Computed values

CuHg$_{2}$AlTe$_{4}$ (I$\bar{4}$, #82) | r²SCAN+rVV10 | density 6.81 g/cm³ | energy above competing phases -5 meV/atom | cohesive energy 2.71 eV/atom
AgZnBeAlTe$_{4}$ (P222, #16) | r²SCAN+rVV10 | density 5.41 g/cm³ | energy above competing phases 43 meV/atom | cohesive energy 3.22 eV/atom
Y13C62 (P-1) | DFT-PBEsol | density 3.72 g/cm³ | energy above competing phases 28 meV/atom | states at Fermi level 0.19 per eV per atom
CuRuO$_{4}$ (Cmmm, #65) | DFT-r2SCAN | density 6.29 g/cm³ | energy above competing phases 24 meV/atom | cohesive energy 4.45 eV/atom | states at Fermi level 0.12 per eV per atom
RaCu$_{16}$Hg$_{7}$Ge$_{8}$S$_{32}$ (P$\bar{4}$2m, #111) | r²SCANh | density 5.46 g/cm³ | energy above competing phases 21 meV/atom
Sb$_{2}$Se$_{3}$ (antimony(III) selenide) (P$\bar{3}$c1, #165) | r²SCAN+D4 | density 5.61 g/cm³ | energy above competing phases 29 meV/atom; vs lab value: Sb2Se3 (orthorhombic, Pnma): density 5.8 g/cm³
In$_{2}$(CO$_{3}$)$_{3}$ (R32, #155) | DFT-r2SCAN | density 4.18 g/cm³ | cohesive energy 5.31 eV/atom
K$_{12}$BiNb$_{3}$O$_{16}$ (R3m, #160) | DFT-r2SCAN | density 3.79 g/cm³ | energy above competing phases 35 meV/atom | cohesive energy 4.53 eV/atom
CuAsF$_{6}$ (copper(I) hexafluoroarsenate) (R$\bar{3}$, #148) | DFT-r2SCAN | density 4.06 g/cm³ | energy above competing phases 94 meV/atom | cohesive energy 3.52 eV/atom
LaGa$_{3}$Te$_{6}$ (I4/mcm, #140) | r²SCAN+rVV10 | density 5.68 g/cm³ | energy above competing phases 67 meV/atom | cohesive energy 3.54 eV/atom | states at Fermi level 0.07 per eV per atom
Zr$_{3}$Sb (P4/mmm, #123), treated as non-magnetic | DFT-r2SCAN | density 7.18 g/cm³ | cohesive energy 5.42 eV/atom | states at Fermi level 0.967 per eV per atom
Zn$_{7}$Ge(SH)$_{16}$ (C2, #5) | DFT-r2SCAN | density 2.52 g/cm³ | energy above competing phases 37 meV/atom | cohesive energy 2.90 eV/atom
BaZrN2 (P4/nmm) | DFT-r2SCAN | density 5.83 g/cm³ | energy above competing phases -136 meV/atom | cohesive energy 5.85 eV/atom
MgNiIn4Al4F30 (P-1) | r²SCAN+rVV10 | density 4.33 g/cm³ | energy above competing phases 8 meV/atom | cohesive energy 4.67 eV/atom
B2 MnNi | DFT-r2SCAN | density 7.57 g/cm³ | energy above competing phases -65 meV/atom | cohesive energy 4.22 eV/atom | states at Fermi level 0.49 per eV per atom
LiCaLaWO$_{6}$ (P$\bar{1}$, #2) | DFT-r2SCAN | density 6.35 g/cm³ | energy above competing phases 16 meV/atom | cohesive energy 6.26 eV/atom